First-principles data

crystal, space group, method, result
C2N2Se2Zn, "P2_12_12_1, #19", "HSE06, on the structure from r2SCAN, of the electrons alone, at long wavelengths", n (HSE06) 1.722; birefringence Δn calculated with HSE06 0.286
Ba3SbCl3, Pm-3m, r2SCAN+rVV10, crystallographic density D_x 3.68 g/cm³; E_compound − E_competing phases 152 meV/atom; cohesive energy 4.21 eV/atom
CsH4LiN2, "P6_222, #180", G0W0 with spin-orbit coupling, calculated band-gap energy 5.22 eV
BiO4Pa, "I4_1/amd, #141", r2SCAN, crystallographic density D_x 10.21 g/cm³; E_compound − E_competing phases -38 meV/atom; cohesive energy 6.17 eV/atom